{"formula": "Ir₂GaSn", "sg": "P6̄m2", "xc": "AM05", "theoretical bandgap [eV]": 0.00}
{"formula": "LiBC", "sg": "P6₃/mmc", "xc": "mBJ", "harmonic average of the effective mass of holes over crystal directions [m0]": 0.932}
{"formula": "A15 V3Ga", "sg": "Pm-3n", "xc": "r2SCAN", "remark": "doubtful", "formation energy per atom [eV/atom]": -0.23}
{"formula": "CuPtAl₃", "sg": "P2/m", "case": "SL with (m, n) = (1, 1)", "xc": "r2SCAN", "formation energy per atom [eV/atom]": -0.66}
{"formula": "Ga₂Bi₂SeS", "sg": "Cm", "case": "SL with (m, n) = (1, 1)", "xc": "HSE06+D3", "S–neighbour distance averaged over the 3 closest atoms [angstrom]": 2.400, "Se–neighbour distance averaged over the 3 closest atoms [angstrom]": 2.504}
{"formula": "TaTiSi4", "sg": "P2/c", "case": "2 + 2 superlattice", "xc": "HSE06", "V/N [Å^3/atom]": 14.1}
{"formula": "LiScS2", "sg": "P3m1", "xc": "HSE06+BSE", "589 nm reflectivity [%]": 23.45, "index of refraction n for 589 nm light": 2.877}
{"formula": "Co₂AgSn", "sg": "P4/mmm", "xc": "MACE-MPA-0 (machine-learned potential)", "formation energy per atom [eV/atom]": 0.26}
{"formula": "Zn2C", "sg": "Fm-3m", "xc": "HSE06", "theoretical bandgap [eV]": 0.76}
{"formula": "MnCoFe6Pd2Ni2", "sg": "Pm", "case": "2 + 2 superlattice", "xc": "PBEsol", "remark": "doubtful", "Mn–neighbour distance averaged over the 12 closest atoms [angstrom]": 2.529, "Co–neighbour distance averaged over the 12 closest atoms [angstrom]": 2.525}
{"formula": "Ca₂GeSiN₄", "sg": "I4̄", "xc": "WC", "me* [m0]": 0.36}
{"formula": "TiSeHBr", "sg": "R3m", "xc": "r²SCAN+D3(BJ)", "harmonic average of the effective mass of holes over crystal directions [m0]": 0.952}
{"formula": "PtIn₂", "sg": "Fm3̄m", "xc": "HSE06", "mean density of states in a window of roughly ±0.4 eV centred on EF [states/eV per atom]": 0.325}
{"formula": "Sr₂CeZrN₄", "sg": "P2/c", "case": "SL with (m, n) = (2, 2)", "xc": "r2SCAN", "harmonic average of the effective mass of holes over crystal directions [m0]": 0.738}
{"formula": "ordered Hf₀.₅Ti₀.₅Nb₂", "sg": "Amm2", "case": "SL with (m, n) = (1, 1)", "xc": "HSE06", "formation energy per atom [eV/atom]": 0.10}
{"formula": "ordered Ta₁.₅Nb₁.₅Zn", "sg": "R32", "case": "SL with (m, n) = (1, 1)", "xc": "revTPSS", "mean density of states in a window of roughly ±0.4 eV centred on EF [states/eV per atom]": 1.250}